Calculated properties

- BiSbS3 (C2): GGA-PBEsol hole effective mass m_h* harmonically averaged over directions 0.623 m_0
- Li2NaRbO2 (Pmn21): PBE+D4 hole effective mass m_h* harmonically averaged over directions 1.878 m_0
- thorium titanate (C2/c), +0.5% uniaxial strain along [010]: r²SCAN (remark: doubtful) hole effective mass m_h* harmonically averaged over directions 2.374 m_0
- antimony trichloride, atomically thin sheet: GGA-PBE (remark: doubtful) hole effective mass m_h* harmonically averaged over directions 3.700 m_0
- Cd2MgS2Se (Imm2): GGA-PBEsol hole effective mass m_h* harmonically averaged over directions 0.380 m_0
- SnS, sheet, +0.75% biaxial strain in its plane: GGA-PBEsol hole effective mass m_h* harmonically averaged over directions 0.167 m_0, E(ε) − E(0) 0.497 meV per atom, mean in-plane stress (σ_xx + σ_yy)/2 (negative in compression) 0.405 N/m
- tin disulfide, atomically thin sheet: GGA-PBEsol hole effective mass m_h* harmonically averaged over directions 0.446 m_0
- Al2InP3 (P3m1), +2.4% shear strain between [0001] and [1-100]: GGA-PBE hole effective mass m_h* harmonically averaged over directions 0.300 m_0, E(ε) − E(0) 1.437 meV per atom, τ 0.841 GPa